Calculated properties

We ran HSE06-D3(BJ)//r2SCAN+rVV10 with a CCSD(T) cluster correction on the reaction O-MoCl4* + H2O → O-MoCl3(OH)* + HCl (co-reactant's ligand exchange; following O-H* + MoCl5 → O-MoCl4* + HCl; the grafted Mo is bonded to one O of the surface) on hydroxylated α-cristobalite SiO2(101) with 4.9 single silanols per nm² (cell cross-section 1.63 nm² parallel to the surface) (remark: not checked against measurements) and found that its precursor-state adsorption energy before reaction (negative = bound) is -1.02 eV, its reaction energy after desorption of the gaseous product, relative to the separated reactants is 0.14 eV, its energy change from separated reactants to products still adsorbed on the surface is -0.28 eV and its energy of desorption of the gaseous product is 0.42 eV.
When the etch step CHF3(g) → CHF2 (on 1 Si) + F (on 1 Si) (CHF3 breaking its C-F bond) on bare Si(100) slab with p(2×2) buckled dimer rows (simulation cell with a 1.18 nm² cross-section parallel to the surface) is calculated with r2SCAN+rVV10 (remark: not checked against measurements), the adsorption energy of the unreacted molecule (negative = exothermic) is -0.26 eV and the reaction energy from the separated reactants to the product is -2.68 eV.